DFT results

PET-OMAD-S (machine-learned potential) predicts that Ga6Sb3SeS2 in C2/m has a shear modulus (Hill average) of 16.21 GPa, a Young's modulus (Hill average) of 44.78 GPa, a highest zone-centre vibration of the computed cell of 176.3 cm⁻¹, a Poisson's ratio (Hill average) of 0.381, a longitudinal speed of sound in a polycrystal of 3.701 km/s and a transverse speed of sound in a polycrystal of 1.621 km/s. SevenNet-0 (machine-learned potential) gives WMoRu5Rh in Amm2 a shear modulus (Hill average) of 63.72 GPa, a Young's modulus (Hill average) of 178.7 GPa, a Poisson's ratio (Hill average) of 0.402, a longitudinal speed of sound in a polycrystal of 5.523 km/s, a transverse speed of sound in a polycrystal of 2.232 km/s and an elastic Debye temperature of 309.2 K. DFT-PBEsol predicts that Cu2GeSSe2 in Cmc21 has a shear modulus (Hill average) of 30.84 GPa, a Young's modulus (Hill average) of 81.26 GPa, a Poisson's ratio (Hill average) of 0.317, a longitudinal speed of sound in a polycrystal of 4.623 km/s, a transverse speed of sound in a polycrystal of 2.391 km/s and an elastic Debye temperature of 293.6 K. DFT-PBEsol gives Sr2LiO2Br in R-3m a shear modulus (Hill average) of 18.60 GPa, a Young's modulus (Hill average) of 49.80 GPa, an elastic constant C11 of 87.85 GPa, an elastic constant C12 of 38.71 GPa and an elastic constant C13 of 30.38 GPa. DFT-PBEsol predicts that LiAg2Al3Te6 in P31m has a shear modulus (Hill average) of 16.63 GPa, a Young's modulus (Hill average) of 44.92 GPa, a highest zone-centre vibration of the computed cell of 339.4 cm⁻¹, an energy of mixing from AgAlTe2 and LiAlTe2 in the P3m1 structure of -2.803 meV/atom, a Poisson's ratio (Hill average) of 0.351 and a longitudinal speed of sound in a polycrystal of 3.576 km/s. PET-OMat-S (machine-learned potential) gives SnSi5C6 in P3m1 a shear modulus (Hill average) of 155.6 GPa, a Young's modulus (Hill average) of 363.8 GPa, an elastic constant C11 of 397.8 GPa, an elastic constant C12 of 86.50 GPa, an elastic constant C13 of 51.37 GPa and an elastic constant C33 of 476.8 GPa. PET-OMAD-S (machine-learned potential) predicts that ordered Mg0.75Cd0.25Se in Cm has a shear modulus (Hill average) of 12.01 GPa, a Young's modulus (Hill average) of 33.16 GPa, a highest zone-centre vibration of the computed cell of 298.3 cm⁻¹, an energy of mixing from CdSe and MgSe in the P63mc structure of 2.863 meV/atom, a Poisson's ratio (Hill average) of 0.380 and a longitudinal speed of sound in a polycrystal of 3.988 km/s. MACE-MPA-0 (machine-learned potential) gives Zr3VCo2 in Fmm2 a shear modulus (Hill average) of 25.64 GPa, a Young's modulus (Hill average) of 71.63 GPa, a highest zone-centre vibration of the computed cell of 202.7 cm⁻¹, a Poisson's ratio (Hill average) of 0.397, a longitudinal speed of sound in a polycrystal of 4.579 km/s and a transverse speed of sound in a polycrystal of 1.896 km/s. PET-OMAD-S (machine-learned potential) predicts that InB3P3Sb in R3m has a shear modulus (Hill average) of 57.17 GPa, a Young's modulus (Hill average) of 144.9 GPa, an elastic constant C11 of 167.6 GPa, an elastic constant C12 of 49.20 GPa, an elastic constant C13 of 71.52 GPa and an elastic constant C33 of 234.1 GPa. PET-OMat-S (machine-learned potential) predicts that HfTiIn in P4/nmm has a shear modulus (Hill average) of 21.22 GPa, a Young's modulus (Hill average) of 58.86 GPa, an elastic constant C11 of 108.3 GPa, an elastic constant C12 of 85.13 GPa, an elastic constant C13 of 50.44 GPa and an elastic constant C33 of 202.3 GPa. PET-OMat-S (machine-learned potential) predicts that Zr4Fe2Pd2Bi3Sb in C2 has a shear modulus (Hill average) of 55.67 GPa, a Young's modulus (Hill average) of 144.4 GPa, a Poisson's ratio (Hill average) of 0.297, a longitudinal speed of sound in a polycrystal of 4.534 km/s, a transverse speed of sound in a polycrystal of 2.438 km/s and an elastic Debye temperature of 292.6 K. PET-MAD-S 1.6 (machine-learned potential) gives ordered AlP0.4As0.6 in R3m a shear modulus (Hill average) of 42.56 GPa, a Young's modulus (Hill average) of 106.7 GPa, an elastic constant C11 of 137.3 GPa, an elastic constant C12 of 43.76 GPa, an elastic constant C13 of 34.84 GPa and an elastic constant C33 of 147.2 GPa. rVV10 gives Sb2STeSe in P2/m a shear modulus (Hill average) of 21.18 GPa, a Young's modulus (Hill average) of 53.41 GPa, a highest zone-centre vibration of the computed cell of 194.2 cm⁻¹, an energy of mixing from Sb2STe2 and Sb2SSe2 in the R-3m structure of 2.403 meV/atom and a Poisson's ratio (Hill average) of 0.261. PET-MAD-S 1.6 (machine-learned potential) gives Y4Sc2C3 in C2/m a shear modulus (Hill average) of 28.24 GPa, a Young's modulus (Hill average) of 70.48 GPa, a Poisson's ratio (Hill average) of 0.248, a longitudinal speed of sound in a polycrystal of 4.532 km/s, a transverse speed of sound in a polycrystal of 2.624 km/s and an elastic Debye temperature of 311.0 K. PET-OMAD-S (machine-learned potential) gives YSc2InN4 in Pmmm a shear modulus (Hill average) of 115.2 GPa, a Young's modulus (Hill average) of 286.0 GPa, a Poisson's ratio (Hill average) of 0.242, a longitudinal speed of sound in a polycrystal of 7.579 km/s, a transverse speed of sound in a polycrystal of 4.423 km/s and an elastic Debye temperature of 632.2 K. PET-OMat-S (machine-learned potential) gives ordered In0.6Ga0.4P in R3m a shear modulus (Hill average) of 35.27 GPa, a Young's modulus (Hill average) of 89.27 GPa, an elastic constant C11 of 114.2 GPa, an elastic constant C12 of 39.66 GPa, an elastic constant C13 of 33.13 GPa and an elastic constant C33 of 131.0 GPa.